Calculated properties

We ran AM05 on Hf3W3Ga2 (space group R32) (+1.5% biaxial strain in the (0001) plane, other dimensions held) and found that its density of states within about 0.2 eV of the Fermi energy is 1.014 states/eV per atom.

We ran optB88-vdW on Cd2PtZn (space group P4/mmm) and found that its min. optical phonon freq. at Γ (imag. as negative) is 70.71 cm-1.

We ran MS2 on PbMg5S3Se3 (space group Cm) (at 2 GPa) and found that its cell volume per atom is 25.0 Å³/atom.

We ran SevenNet-0 (machine-learned potential) on O6Si2Ti (space group C2) (at 2.5 GPa) and found that its cell volume per atom is 14.3 Å³/atom.

When C14 TiZn2 (-1.5% biaxial strain in the (0001) plane) is calculated with optB86b-vdW, the density of states within about 0.4 eV of the Fermi energy is 1.097 states/eV per atom.

When YSc2N3 (space group I4/mmm) (+0.8% biaxial strain in the (001) plane) is calculated with PET-OMat-S (machine-learned potential), the min. optical phonon freq. at Γ (imag. as negative) is 119.1 cm-1.

When MoO12W3 (space group I4mm) is calculated with PET-OMat-S (machine-learned potential), the cell volume per atom is 14.3 Å³/atom.

When InN3ScY (space group I4mm) is calculated with PBE, the cell length a is 3.345 Å, the cell length c is 14.17 Å, the crystal density is 6.091 g/cm^3, the average nearest-neighbour interatomic distance is 2.279 Å, the smallest first-neighbour distance of indium is 2.273 Å and the d_max from In to its first coordination shell is 2.576 Å.